surface reaction CCHC(C)O_ads → CCHCO_ads + C_ads over Ru(10-15)
functional: r2SCAN+rVV10//rev-vdW-DF2
remark: not checked against measurements
reaction energy E_rxn, non-interacting separate adsorbates: 0.11 eV

the reaction MoF5* → MoF4* + F* on Mo(321)
functional: RPBE//rev-vdW-DF2
remark: this method puts whole depositions too far uphill
reaction energy E_rxn, non-interacting separate adsorbates: -1.40 eV